Calculated properties

Formula  Space group  System  Method  Remark  Result
Rb2PdBr4Cl2(1 0 1) slab  No. 139  film thickness 17.6 Å  LDA  -  electron affinity 5.60 eV
Sn2BiSbSe4S  No. 8  -  r²SCAN  -  density 5.841 g/cm³; mean distance to the nearest neighbour 2.743 Å; lattice constant a 13.31 Å; lattice constant b 5.861 Å; lattice constant c 9.412 Å; β of the conventional cell 134.8 °
BaPd2Sb2(1 0 0) slab  No. 129  film thickness 9.4 Å  HSE12s  doubtful: it includes the strain energy of another functional's geometry  surface energy 0.66 J/m²
Sn4SO7  No. 146  -  r²SCAN  -  volume 12.1 Å³ per atom
MgScTiS4  No. 74  Co atom occupying a Ti lattice site, sublattice concentration 1/4  HSE  -  density of states within about 0.4 eV of the Fermi level 0.003 states/eV per atom; net spin moment of the cell 5 μB; largest spin moment on one atom 2.646 μB
Nb2Ru3Al  P4/mmm  -  HSE  -  density of states within about 0.4 eV of the Fermi level 0.514 states/eV per atom
BaCaZnP2(1 0 0) slab  No. 36  film thickness 4.2 Å  r2SCAN+rVV10  -  electron affinity 1.39 eV
Ru2Co5  No. 166  -  GGA-PBEsol  -  lowest optical phonon at the zone centre (negative if imaginary) 69.94 cm⁻¹
C15 TaCr2  -  -  GGA-PBEsol  -  density of states within about 0.4 eV of the Fermi level 1.058 states/eV per atom
Sr3Ca2Sb3  No. 193  Sc atom occupying a Ca lattice site, sublattice concentration 1/8  r²SCAN  -  lattice constant a 9.375 Å; lattice constant c 7.109 Å; mean distance from the doped site to its 14 nearest neighbours 3.609 Å; change in volume per atom -1.567 %
MoPd6In  No. 123  Pb atom occupying an In lattice site, sublattice concentration 1/4  r²SCAN  -  lattice constant a 3.954 Å; lattice constant c 7.958 Å; mean distance from the doped site to its 12 nearest neighbours 2.869 Å; change in volume per atom 0.780 %
NbSi4C5  No. 156  Fe atom occupying a Nb lattice site, sublattice concentration 1/7  GGA-PBEsol  -  substitution energy -0.07 eV
Mg4AlSn  No. 123  Hg atom occupying an Al lattice site, sublattice concentration 1/4  HSEsol  -  density of states within about 0.4 eV of the Fermi level 0.271 states/eV per atom
NbMoRuC  No. 187  vanadium atom occupying a Nb lattice site, sublattice concentration 1/8  r²SCAN  -  lattice constant a 3.011 Å; lattice constant c 13.41 Å; mean distance from the doped site to its 3 nearest neighbours 2.018 Å; change in volume per atom -1.107 %
Mg3Y3CuSi2  No. 189  neutral Cu antisite on the Y site, 27-atom host supercell, chemical potentials taken from the elemental phases  r2SCAN+SOC  doubtful: it includes the strain energy of another functional's geometry  formation energy 2.91 eV
Sc2Sn3Bi  I41/amd  Sb substituting for Sn (next to 2 Bi, 6 Sc and 4 Sn), 1 in 12  PET-OMat-S (machine-learned potential)  -  substitution energy -0.08 eV
YbFe2Ge2  I4/mmm  (100) surface, 3.9 Å film  PBEsol+SOC  -  work function 4.17 eV
Ag14GaSn  No. 38  neutral Ag vacancy (site 7 of 7), 32-atom host supercell, chemical potentials taken from the elemental phases  PET-OMat-S (machine-learned potential)  -  formation energy 0.63 eV
Hf2Sn3Se10  No. 12  -  r2SCAN+D3(BJ)  doubtful: so small a gap may close between the k-points  calculated band gap 0.04 eV
Pd2Cu13  P-1  neutral Cu vacancy (site 4 of 7), 30-atom cell, Cu-rich  PET-OMAD-S (machine-learned potential)  -  formation energy 1.27 eV
CoNi5Al9  No. 146  -  rMS-RPBEl  -  density of states within about 0.4 eV of the Fermi level 0.340 states/eV per atom
Ca2RuPt3Si4  No. 115  neutral Pt antisite on the Si site (site 2 of 3), 30-atom host supercell, chemical potentials taken from the elemental phases  GGA-PBEsol  -  formation energy 1.01 eV
Au2SnBi(0 0 1) slab  No. 59  film thickness 7.8 Å  v2-sregTM  -  work function 4.33 eV
In2GeTe  No. 122  -  HSE  -  formation energy -0.22 eV per atom